DFT results

one excess H2O in molecular or dissociated (2 OH) form in a-InGaZnO4 with its density lowered to 4.75 g/cm³ (Fermi level at the conduction band minimum, against water vapour) was studied in HSE (remark: a learned potential made the glass; not checked against measurements, and a related check on crystals missed; without dispersion), where its standard deviation over sites beside voids of the formation energy (charge 0, as two hydroxyls) equals 0.41 eV and its standard deviation over sites beside voids of the formation energy (charge 0, as a whole molecule) equals 0.22 eV.